DFT results

| Compound | Symmetry | Case | Functional | Remark | Result |
|---|---|---|---|---|---|
| amorphous SiO2 with 4.1 OH per nm² | - | reaction O-[C4H12NSi]* + Hf(MeCp)2Me(OMe) → O-Hf(MeCp)2(OMe)* + [C4H12NSi]Me (Hf(MeCp)2Me(OMe) = methoxo(methyl)bis(methylcyclopentadienyl)hafnium) at a full inhibitor layer of bis(dimethylamino)dimethylsilane (bound by SiMe2(NMe2)2 + H* → SiC4H12N* + C2H7N; 2.1 per nm²), less one molecule per cell,, 1.45 nm² cell | rev-vdW-DF2//r2SCAN+rVV10 | not checked against measurements; one patch of a glass that a learned potential made; the reference layer relaxed to a lower form; the slab has a lower form | energy of the adsorbed products relative to the separated reactants 0.03 eV; overall reaction energy, separated reactants to separated products -0.21 eV |
| amorphous In-Zn oxide (In:Zn = 1:1) | - | O atom (bonded to 1 In and 3 Zn; 3.00 Å from the defect) at an O vacancy (charge 0; the missing O was bonded to 1 In and 3 Zn; nearest metals Zn at 1.5 Å, Zn at 1.7 Å, Zn at 1.7 Å, Zn at 2.7 Å and In at 3.0 Å) | HSE06 on r2SCAN geometries | such values missed their lab check; a learned potential made the glass; it may ionize in a larger cell; includes a lasting rearrangement of the glass | electric quadrupole coupling constant C_Q of the O-17 nucleus 2.40 MHz |
| amorphous silicon oxycarbide with 9% C and no H (modelled as Si42C10O64) | - | reaction Si-O + H2 → Si-H + H-O of one molecule with one Si-O bond, at one 1.67 Å bond picked for a low transition state, with the attacked Si bonded to 4 O, and the leaving O to 2 Si at an angle of 158° to the bond | PBE0-D3(BJ) on r2SCAN+rVV10 geometries | the same calculation in r2SCAN+rVV10 missed its lab check on reaction energies; the glass is a bond-switching model | energy of reaction from the separated gas molecule and glass, negative when energetically favored -0.18 eV |
| a-InGaZnO (In:Ga:Zn = 1:3:2) | - | O atom (bonded to 1 Ga and 2 Zn at 1.81 to 1.92 Å), no defects, quench #5 | LAK on r2SCAN geometries | such values missed their lab check; a learned potential made the glass | electric quadrupole coupling constant C_Q of the O-17 nucleus 3.53 MHz |
| cubic RuAl (ruthenium aluminide) | Pm-3m | W_Ru at the (110) APB, R = 1/2[1-11], after in-plane sliding away from the ideal structure | RPBE on r2SCAN geometries | not checked against measurements; the reference site may not be converged | ΔE_seg (site adjacent to the fault plane, nearest position, negative = segregation favored) -0.354 eV |
| diamond cubic silicon | Fd-3m | Fe interstitial, charge 0, spin 1, about Td symmetry, nucleus: Si with 4 Si at 2.34 to 2.38 Å and 1 Fe at 2.40 Å, 2.4 Å from the atom with the most spin, mean of 4 alike | DD-PBE0 on HSE06 geometries | the isotropic part lacks core polarization | isotropic HFCC of ²⁹Si 3.29 MHz; anisotropic part b of the silicon-29 hyperfine interaction (where A∥ = a + 2b) 2.05 MHz |
| reaction MoOCl4* + Si* → MoOCl3* + SiCl* on the Mo(321) surface | - | - | r2SCAN+rVV10//rev-vdW-DF2 | the same calculation in rev-vdW-DF2 missed its lab check; close to its periodic image, so may depend on the cell's size; only an estimate, as no saddle converged; further bonds break past the saddle | energy barrier measured from the isolated adsorbed reactants 0.30 eV |
| baddeleyite-type TiO2 with 4 Hf for Ti in 8 formula units | - | one special quasirandom structure, stress-free, space group P1 | r2SCAN+rVV10 | not checked against measurements; functionals give different forms of the baddeleyite-type cell; the baddeleyite-type cell's phonons weren't tested | shortest cell length 4.899 angstrom; middle lattice parameter 4.975 angstrom; largest lattice constant 5.338 angstrom; formula unit volume V_fu 32.32 Å³; Δr_max from ideal atomic positions 0.40 angstrom |
| otherwise H-covered Si(001)-2×1 | - | reaction SiH2Cl2(g) → SiHCl2* + H* (dissociative adsorption; SiHCl2 goes to the Ge atom and H to the Si atom) at the two atoms of one dimer (bare Si and bare Ge), 2.36 nm² cell | r2SCAN+rVV10 | not checked against measurements | reactant adsorption energy (negative if bound) -0.39 eV; energy of the product relative to the separated reactants -2.23 eV |
| cubic In3AlAs4 | P-43m | Sb substituting for Al, alloy with ordered site occupancies | r2SCAN+rVV10 with HSE06 band edges | spin-orbit coupling matters here, and is left out | (2+/+) thermodynamic transition level above the valence band edge 0.58 eV; (2+/+) thermodynamic transition level below the conduction band edge 0.45 eV; (+/0) thermodynamic transition level above the valence band edge 0.98 eV; (+/0) thermodynamic transition level below the conduction band edge 0.06 eV |
| the reaction CH2C(C)CH* + O* → CH2C(C)C* + OH* on Ru(10-15) | - | - | rev-vdW-DF2 | - | breaking C-H bond distance at the TS 1.46 angstrom; H-O separation at the saddle point for the nascent bond 1.25 angstrom; magnitude of the imaginary frequency at the transition state in the rigid-slab approximation 1655 cm^-1; q_ads(TS), net Bader charge -1.73 e; ZPVE correction to the forward barrier height -0.17 eV |
| cubic Cu2O (cuprous oxide) | Pn-3m | Co substituting for Cu | HSE06 | spin-orbit coupling matters here, and is left out; less sure for a partly filled d or f shell; this method missed its lab check | (+/0) thermodynamic transition level above the valence band edge 0.64 eV; (+/0) thermodynamic transition level below the conduction band edge 1.39 eV |